According to r2SCAN meta-GGA, monoclinic CuBe₂P₂N₅ [C2] has a formation energy of -0.73 eV per atom.
According to DFT (PBEsol), orthorhombic Fe₂BNS₂ [Pma2] has a largest atomic moment of 0.56 μB, a magnetisation of 0.00 T, a size of the spin polarisation at Fermi level of 0.00 % and a lead of parallel spins over the best other order of -10 meV per magnetic atom.
According to r2SCAN meta-GGA, rhombohedral Sr₇Ru₂O₁₂ [R32] has a volume of 15.1 Å³ per atom.
At the r2SCAN+rVV10 level, TiAuZnSb [Cm] shows a formation energy of -0.30 eV per atom.
At the r2SCAN meta-GGA level, Mn6Pd5Al7 [P-62m] shows a shear modulus of 57 GPa and a Young's modulus of 148 GPa.
According to r2SCAN meta-GGA, orthorhombic Mn₅Be₃Si₇ [Fmm2] has a volume of 10.4 Å³ per atom.
According to r2SCAN meta-GGA, Ti3TaC [C2/m] has a formation energy of -0.35 eV per atom.
According to HSE06 hybrid DFT, monoclinic La₂NiRuO₆ [P2₁/c] has a computed band gap of 1.65 eV.